Computed values

According to DFT (LDA), a neutral S-on-Te antisite (site 2 of 2) in W2S3Te (P3m1) (36-atom cell, from the pure elements) (remark: doubtful: it includes the strain energy of another functional's geometry) has a defect formation energy of -1.64 eV.
At the GAM level, a (11-20)-oriented CoPt3Ni3 surface (R3m) (6.6 Å film) shows a work function of 4.62 eV.
According to DFT (r2SCAN), the (100) surface of Cd2HgS3 (Cmc21) (18.6 Å film) has a surface formation energy of 0.41 J/m².
At the MS-PBEl level, In substituting for Se in plumboselite (Pb3SeO5) (Cmc21) (1 in 4) (remark: doubtful: it includes the strain energy of another functional's geometry) shows a substitution energy E_sub of 0.81 eV.
At the DFT (r2SCAN) level, LaYRu2Si2 (P4mm) shows a unit-cell edge length a of 4.230 Å and a c-axis length of 6.859 Å.
At the PET-OMAD-S (machine-learned potential) level, a neutral missing carbon atom (next to 6 Ti) in Ti7MoC4 (R3m) (24-atom cell, from the pure elements) shows a defect formation energy of 2.88 eV.
At the AM05 level, substitutional palladium on the copper site in Cu2HgSnTe4 (I-42m) (1 in 8) (remark: doubtful: it includes the strain energy of another functional's geometry) shows a substitution energy E_sub of -0.11 eV.
At the HISS+SOC level, a (010)-oriented InGa4P4As surface (Cm) (7.9 Å film) shows a calculated band gap Eg of 2.12 eV.
At the DFT (r2SCAN) level, Fe substituting for Ni in PtPd4Ni4 (I4/mmm) (1 in 12) shows a DOS within ~0.4 eV of EF of 0.946 states/eV per atom, a spin polarization near the Fermi level of -69.35 %, a net μ_spin per cell of 18.55 Bohr magnetons and a largest atomic spin magnetic moment of 3.466 Bohr magnetons.
According to DFT (r2SCAN), a (100)-oriented InGaAs2 surface (P-4m2) (6.2 Å film) has a valence band maximum below the vacuum level of 5.07 eV.
According to r2SCAN+rVV10, TaTiSi3C5 (Cm) (remark: doubtful: it includes the strain energy of another functional's geometry) has a Ti2Si3C5–Ta2Si3C5 mixing energy (Cm endmembers as reference) of -12.13 meV/atom.
According to DFT (LDA), the (100) surface of SrPdAgSi2 (I-4m2) (6.5 Å film) has a work function of 4.09 eV.
According to hybrid DFT (HSE06), a neutral missing gallium atom (next to 3 Ru and 6 Sc) in ScRuGa (P-62m) (27-atom cell, from the pure elements) (remark: doubtful: it includes the strain energy of another functional's geometry) has a defect formation energy of 2.13 eV.
According to DFT (r2SCAN), NiTa2O6 (P42/mnm) has a formation energy of -2.69 eV/atom.
According to DFT (r2SCAN), a (0001)-oriented elemental tin surface (P6_3/mmc) (22.7 Å film, hydrogen-capped) has a DOS within ~0.2 eV of EF of 0.019 states/eV per atom.
At the hybrid DFT (HSE06) level, the (100) surface of Ti6RhCu (I4/mmm) (10.6 Å film) shows a calculated band gap Eg of 0.00 eV.
According to rMS-RPBEl, the (010) surface of InAl4As2Sb3 (Cm) (8.5 Å film) has a conduction band minimum below the vacuum level of 3.93 eV.
According to SevenNet-l3i5 (machine-learned potential), neutral lead on the selenium site (next to 2 Cd and 4 Sn) in PbCdSn2Se4 (Pmmm) (32-atom cell, from the pure elements) has a defect formation energy of 2.13 eV.
According to TASK, TaPt (Cmcm) has a DOS within ~0.2 eV of EF of 0.689 states/eV per atom and a Fermi velocity averaged over the Fermi surface of 3.638 10⁵ m/s.
According to DFT (PBEsol), HfTiMoNi (P4mm) has a volume per atom of 15.4 Å³ per atom.
According to r2SCAN+D3(BJ)-ATM, substitutional selenium on the aluminum site (site 1 of 2) in strontium dialuminate (C2/c) (1 in 8) (remark: doubtful: the result may have an error that comes from the set-up or the analysis) has a largest atomic spin magnetic moment of 0.223 Bohr magnetons.
According to DFT (PBEsol), Mg2Y3Au2AgIn (Amm2) has a minimum optical phonon frequency ω_min at the Γ point (imaginary modes negative) of 74.47 cm-1.
According to r2SCAN+rVV10, substitutional zinc on the ruthenium site in TiSi2-type RuAl2 (1 in 8) has a substitution energy E_sub of 3.79 eV.
At the HISS level, BaScAsO5 (C2/c) shows a calculated largest Eg near the Fermi energy of 5.772 eV and a calculated HOMO-LUMO energy gap ΔEHL of 5.772 eV.
According to HISS+SOC, LaPdSb2 (P4/nmm) has a calculated band gap Eg of 0.00 eV.
According to hybrid DFT (HSE06), a (110)-oriented Ti3Ru2 surface (P4/mmm) (8.6 Å film) has a calculated band gap Eg of 0.00 eV.
According to DFT (r2SCAN), a (11-20) film of TiVC2 (about 7 Å thick (on the ordered crystal's own axes)) has a DOS within ~0.2 eV of EF of 0.381 states/eV per atom, a spin polarization near the Fermi level of 53.18 % and a largest atomic spin magnetic moment of 0.982 Bohr magnetons.
At the DFT (PBEsol) level, a (101)-oriented Ir4CoAl5 surface (P4/mmm) (11.6 Å film) shows a calculated band gap Eg of 0.00 eV.
According to DFT (PBEsol), neutral interstitial carbon in Y2HfN3 (P-3m1) (24-atom cell) has a DOS within ~0.4 eV of EF of 0.159 states/eV per atom.
According to DFT (r2SCAN), a (100)-oriented BaAuAl2Ge surface (I4mm) (11.1 Å film) has a DOS within ~0.2 eV of EF of 0.385 states/eV per atom.
At the DFT (r2SCAN) level, a (100)-oriented Cs2PtHgBr6 surface (I4/mmm) (7.8 Å film) shows a surface formation energy of 0.15 J/m².
According to DFT (r2SCAN), a neutral Ru-on-W antisite in WMoRuRh (Pmmm) (32-atom cell, from the pure elements) has a defect formation energy of 0.04 eV.